First-principles data

crystal, space group, case, method, remark, substitution energy [eV]
AsLa2Se, #141, "Sn-on-As substitution (Sn_As), site fraction 1/8", PBEsol, -, 1.86
Cu2GeS2Te, #44, "P-on-S substitution (P_S), site fraction 1/10", HSE06, -, 1.59
calcium manganese nickel arsenide Ca2MnNi3As4, #21, "P-on-As substitution (P_As) (site 1 of 3), site fraction 1/12", MACE-MPA-0 (machine-learned potential), -, -0.33
ScSe, P-6m2, "Br substituting for Se, 1 in 18", PBEsol, -, 0.75
Al2AsP, #187, "Si-on-As substitution (Si_As), site fraction 1/9", r2SCAN, -, 1.64
barium zinc silicide BaZn6Si2, #123, "Ag-on-Zn substitution (Ag_Zn) (12-fold site), site fraction 1/24", MACE-MPA-0 (machine-learned potential), doubtful: it relaxed to a cell whose proportions differ from the given one's by over 8%, -0.28
rubidium copper vanadium sulfide RbCu2VS4, #40, "Cl-on-S substitution (Cl_S) (next to 2 Cu and 1 V), site fraction 1/16", r²SCAN+D3(BJ), -, 0.21
intermetallic LaCoIn5, #123, "Zr-on-La substitution (Zr_La), site fraction 1/4", r²SCAN+rVV10, -, 1.13
AuAg3In2, P3m1, "Hg substituting for Ag (site 4 of 6), 1 in 24", r²SCAN+SOC, doubtful: it includes the strain energy of another functional's geometry, 0.00
yttrium scandium indium nitride Y3Sc2In2N7, #160, "La-on-Y substitution (La_Y) (site 1 of 3), site fraction 1/9", r²SCAN+D3(BJ)-ATM, -, 1.56
intermetallic Ta7Mo, #47, "vanadium-on-Ta substitution (site 4 of 5), site fraction 1/28", r2SCAN, -, 0.28
Al3As2P, #6, "C-on-P substitution (C_P) (site 1 of 2), site fraction 1/8", LDA, doubtful: it includes the strain energy of another functional's geometry, 2.57
intermetallic Mg2Cu3Ga, #194, "Sn-on-Ga substitution (Sn_Ga), site fraction 1/6", PBEsol, -, 0.45
4H-Ge, #194, "substitutional Pd dopant (Pd_Ge) (site 2 of 2), site fraction 1/32", r²SCAN+D3(BJ)-ATM, doubtful: it includes the strain energy of another functional's geometry, 0.68
barium strontium antimonide Ba2SrSb2, #164, "Bi-on-Sb substitution (Bi_Sb), site fraction 1/12", PBEsol, -, 0.25
lanthanum cobalt telluride La6CoTe2, #157, "Ba-on-La substitution (Ba_La) (13-fold site), site fraction 1/18", MS-B86bl, doubtful: it includes the strain energy of another functional's geometry, 0.67